DFT results

According to r²SCAN with semicore states, a Ga atom (bonded to 4 O at 1.82 to 1.91 Å) in amorphous In-Ga-Zn oxide (In:Ga:Zn = 3:2:1) (defect-free, quenched sample 5) (remark: such values missed their lab check; a learned potential made the glass) has a ⁷¹Ga NMR quadrupolar coupling parameter C_Q of -18.9 MHz.

According to HSE06 on r²SCAN geometries, a Ga atom (bonded to 4 O; 2.40 Å from the defect) at an O vacancy holding two H (charge 0; as two H on metals; the missing O was bonded to 3 Ga; nearest metals Ga at 1.7 Å, Ga at 2.1 Å, Ga at 2.9 Å, Ga at 3.2 Å and Ga at 3.5 Å) in amorphous Ga2O3 (remark: such values missed their lab check; a learned potential made the glass) has a ⁷¹Ga NMR quadrupolar coupling parameter C_Q of -18.3 MHz.

According to LAK on r²SCAN geometries, a Ga atom (with a share of the trapped electrons; neighbours O at 1.84, 1.92 and 1.93 Å; nearest metal In at 2.60 Å; 3.58 Å from the defect) at interstitial H (charge -1; as a hydroxyl; nearest metals Ga at 2.4 Å, Ga at 2.5 Å, Ga at 2.6 Å, Ga at 2.6 Å and In at 2.8 Å) in amorphous In-Ga-O with In:Ga = 1:2 (remark: such values missed their lab check; a learned potential made the glass; metals trap two of the electrons, and in HSE06 such forms are almost never as stable as charge +1; includes a lasting rearrangement of the glass) has a ⁷¹Ga NMR quadrupolar coupling parameter C_Q of -22.9 MHz and an electric-field-gradient (EFG) asymmetry η of 0.32.

At the LAK on r²SCAN geometries level, a Ga atom (bonded to 4 O; 3.46 Å from the defect) at an O vacancy holding two H (charge +2; as one H on metal and a hydroxyl; the missing O was bonded to 2 Ga and 1 Zn; nearest metals Ga at 1.5 Å, Zn at 2.4 Å, Ga at 2.5 Å, Zn at 3.1 Å and Zn at 3.3 Å) in amorphous Ga-Zn oxide (Ga:Zn = 1:1) (remark: such values missed their lab check; a learned potential made the glass) shows a ⁷¹Ga NMR quadrupolar coupling parameter C_Q of -13.1 MHz.

According to LAK on r²SCAN geometries, a Ga atom (neighbours O at 1.87, 1.88, 1.94 and 2.22 Å; H at 1.73 Å; nearest metal Zn at 2.99 Å; 1.73 Å from the defect) at an O vacancy holding two H (charge +2; as one H on metal and a hydroxyl; the missing O was bonded to 1 In, 1 Ga and 1 Zn; nearest metals Ga at 2.0 Å, In at 2.2 Å, Zn at 2.2 Å, Ga at 3.2 Å and Ga at 3.8 Å) in amorphous indium gallium zinc oxide with an atomic ratio of In:Ga:Zn = 1:4:1 (remark: such values missed their lab check; a learned potential made the glass) has a ⁷¹Ga NMR quadrupolar coupling parameter C_Q of -20.9 MHz and an electric-field-gradient (EFG) asymmetry η of 0.86.

According to LAK on r²SCAN geometries, a Ga atom (with a share of the trapped electrons; neighbours O at 1.86, 1.87 and 1.91 Å; nearest metal Ga at 2.40 Å; 2.39 Å from the defect) at interstitial H (charge -1; as a hydroxyl; nearest metals Ga at 2.3 Å, Ga at 2.4 Å, Ga at 2.4 Å, Zn at 2.7 Å and Ga at 3.1 Å) in amorphous Ga-Zn-O with Ga:Zn = 5:1 (remark: such values missed their lab check; a learned potential made the glass; metals trap two of the electrons; includes a lasting rearrangement of the glass) has a ⁷¹Ga NMR quadrupolar coupling parameter C_Q of -25.1 MHz and an electric-field-gradient (EFG) asymmetry η of 0.43.

According to r²SCAN, a Ga atom (bonded to 4 O; 3.24 Å from the defect) at interstitial H (charge +1; as a hydroxyl; nearest metals Zn at 2.3 Å, Ga at 2.4 Å, Zn at 2.5 Å, Ga at 2.7 Å and Ga at 3.2 Å) in amorphous Ga-Zn oxide (Ga:Zn = 2:1) (remark: such values missed their lab check; a learned potential made the glass; includes a lasting rearrangement of the glass) has a ⁷¹Ga NMR quadrupolar coupling parameter C_Q of -15.9 MHz and an electric-field-gradient (EFG) asymmetry η of 0.21.

According to HSE06 on r²SCAN geometries, a Ga atom (bonded to 4 O; 3.90 Å from the defect) at an O vacancy holding one H (charge -1; as H on metal; the missing O was bonded to 1 In and 2 Ga; nearest metals In at 1.8 Å, Ga at 1.8 Å, Ga at 2.4 Å, Zn at 2.8 Å and In at 2.9 Å) in amorphous indium gallium zinc oxide with an atomic ratio of In:Ga:Zn = 2:3:1 (remark: such values missed their lab check; a learned potential made the glass; metals trap two of the electrons, and in HSE06 such forms are almost never as stable as charge +1) has a ⁷¹Ga NMR quadrupolar coupling parameter C_Q of 7.5 MHz.

At the LAK on r²SCAN geometries level, a Ga atom (bonded to 4 O; 2.66 Å from the defect) at an O vacancy holding two H (charge 0; as two H on metals; the missing O was bonded to 3 Ga; nearest metals Ga at 1.9 Å, Ga at 1.9 Å, Ga at 2.1 Å, Ga at 3.1 Å and Ga at 3.6 Å) in amorphous In-Ga oxide (In:Ga = 1:5) (remark: such values missed their lab check; a learned potential made the glass) shows a ⁷¹Ga NMR quadrupolar coupling parameter C_Q of -15.5 MHz.

At the r²SCAN level, a Ga atom (bonded to 5 O and 1 H; to 5 O without the defect; 1.72 Å from the defect) at interstitial H (charge -1; as H on metal; nearest metals Zn at 1.7 Å, Ga at 1.7 Å, Zn at 2.7 Å, Zn at 3.0 Å and Zn at 3.1 Å) in amorphous Ga-Zn-O with Ga:Zn = 1:2 (remark: such values missed their lab check; a learned potential made the glass; usually not the lowest form at this charge) shows a ⁷¹Ga NMR quadrupolar coupling parameter C_Q of 15.9 MHz and an electric-field-gradient (EFG) asymmetry η of 0.70.

At the LAK on r²SCAN geometries level, a Ga atom (bonded to 4 O at 1.83 to 1.89 Å) in amorphous In-Ga-O with In:Ga = 1:1 (quenched sample no. 7, free of defects) (remark: such values missed their lab check; a learned potential made the glass) shows a ⁷¹Ga NMR quadrupolar coupling parameter C_Q of 14.3 MHz.

At the HSE06 on r²SCAN geometries level, a Ga atom (bonded to 4 O; to 5 O without the defect; 3.98 Å from the defect) at an O vacancy holding two H (charge 0; as two H on metals; the missing O was bonded to 2 In and 2 Ga; nearest metals Ga at 2.0 Å, Ga at 2.0 Å, In at 2.6 Å, In at 2.6 Å and Ga at 3.5 Å) in amorphous In-Ga-O with In:Ga = 2:1 (remark: such values missed their lab check; a learned potential made the glass) shows a ⁷¹Ga NMR quadrupolar coupling parameter C_Q of 24.5 MHz.

According to HSE06 on r²SCAN geometries, a Ga atom (bonded to 5 O; to 4 O without the defect; 3.36 Å from the defect) at interstitial H (charge -1; as a hydroxyl; nearest metals Zn at 2.5 Å, In at 2.6 Å, In at 2.8 Å, In at 2.9 Å and In at 3.3 Å) in amorphous indium gallium zinc oxide with an atomic ratio of In:Ga:Zn = 10:1:1 (remark: such values missed their lab check; a learned potential made the glass; it may ionize in a larger cell; metals trap two of the electrons, and in HSE06 such forms are almost never as stable as charge +1) has a ⁷¹Ga NMR quadrupolar coupling parameter C_Q of -12.5 MHz.

According to LAK on r²SCAN geometries, a Ga atom (bonded to 5 O; to 4 O without the defect; 3.31 Å from the defect) at an O vacancy (charge +2; the missing O was bonded to 2 In and 2 Zn; nearest metals Zn at 2.2 Å, In at 2.2 Å, Zn at 2.6 Å, In at 2.6 Å and Ga at 3.3 Å) in amorphous indium gallium zinc oxide with an atomic ratio of In:Ga:Zn = 5:1:6 (remark: such values missed their lab check; a learned potential made the glass) has a ⁷¹Ga NMR quadrupolar coupling parameter C_Q of -13.2 MHz.

At the r²SCAN level, a Ga atom (bonded to 4 O; 2.79 Å from the defect) at an O vacancy with one H 2.5 Å away (charge -1; as H on metal; the missing O was bonded to 2 In and 2 Zn; the metals nearest to the vacant site are In at 1.7 Å, Zn at 1.8 Å, In at 2.1 Å, Zn at 2.3 Å and Ga at 3.4 Å) in underdense amorphous InGaZnO4 of density 5.24 g/cm³ (remark: such values missed their lab check; a learned potential made the glass; it may ionize in a larger cell; metals trap two of the electrons, and in HSE06 such forms are almost never as stable as charge +1) shows a ⁷¹Ga NMR quadrupolar coupling parameter C_Q of 15.2 MHz and an electric-field-gradient (EFG) asymmetry η of 0.43.